Computed values

We ran DD-PBE0 on HSE06 geometries on Al on Ga's site next to a vacancy of Ga in InGaZnO4 (P2/m) (Ga and Zn ordered in rows, charge -2, spin 1/2, about Cs symmetry, nucleus: Zn with 5 O at 1.99 to 2.08 Å, 2.08 Å from the atom with the most spin, mean of 2 alike) (remark: the sign means little, as η is near 1) and found that its ⁶⁷Zn quadrupolar coupling constant CQ is -20.6 MHz.
We ran r2SCAN on HSE06 geometries on F(O)–N(O) in zinc monoxide (charge +1, spin 1/2, about Cs symmetry, nucleus: Zn with 1 N at 1.94 Å and 3 O at 1.98 to 1.99 Å, 1.94 Å from the atom with the most spin) and found that its ⁶⁷Zn quadrupolar coupling constant CQ is -14.2 MHz and its spin-up minus spin-down electron count in the atom's Voronoi cell is 0.017 electrons.